According to r2SCAN on r2SCAN+rVV10 geometries, a surface Co atom (bonded to 9 Co, and to C of the adsorbate; 0.1 Å above the adsorbate-free surface's top heavy atom; one of 2 alike) beside reacted RuCp2 (split into C10H9Ru (on Co) and H (on Co)) on bare (0001)-oriented cobalt surface (θ = 1.19 nm⁻²) (remark: other products may be lower) has a Bader atomic charge q(Co) in the electronic ground state of 0.13 e, a net Bader charge of the core-ionized cobalt atom, core-hole charge included of 0.00 e, a ground-state local spin moment of Co of 1.88 μ_B, a site-resolved Co spin moment after core-hole creation of 0.52 μ_B and a spread of initial-state Co 2p3/2 binding-energy shifts over like sites (maximum minus minimum) of 0.10 eV.